ZnInPS in R3m, (11-20) surface, film thickness 8.0 Å by LDA => ionisation energy 5.75 eV
K2NaIrH6 in Fm-3m, (110) surface, film thickness 11.3 Å by r²SCAN => ionisation energy 4.28 eV
LaTlSSe in R3m, (11-20) surface, film thickness 10.7 Å by LDA => ionisation energy 4.50 eV
RhTeBr in P21/m, sheet, N = 4 layers by HSE06+D3 => ionisation energy 6.31 eV
ScIn4N5 in Cm, (010) surface, film thickness 5.3 Å by HISS => ionisation energy 5.58 eV
SrPO3F in P21/c, (001) surface, film thickness 6.9 Å by r²SCAN => ionisation energy 7.19 eV
Sn2PtS4Se2, neutral S-site vacancy (site 2 of 4) in a sheet, 27 atoms/cell by HSE12 (remark: doubtful) => ionisation energy 6.09 eV
Ba2CdB2O6 in C2/m, (100) surface, 12.7 Å film by mBEEF => ionisation energy 4.44 eV